When Ba3Zr2O7 (space group I4/mmm, #139) is calculated with r2SCAN+rVV10, the density ρ is 6.14 g cm⁻³, the E_hull (compound itself excluded from the hull) is -1 meV per atom and the cohesive energy per atom is 6.76 eV/atom.
We ran DFT-r2SCAN on Rb3Ni2Br7 (space group I4/mmm, #139) and found that its density ρ is 4.32 g cm⁻³, its E_hull (compound itself excluded from the hull) is 38 meV per atom and its cohesive energy per atom is 3.06 eV/atom.
When SrCu2As2 (space group I4/mmm, #139) is calculated with HSEsol, the density ρ is 6.60 g cm⁻³ and the E_hull (compound itself excluded from the hull) is 6 meV per atom.
When Lu2Se3 (space group Fddd) is calculated with DFT-r2SCAN, the density ρ is 7.21 g cm⁻³ and the cohesive energy per atom is 5.34 eV/atom.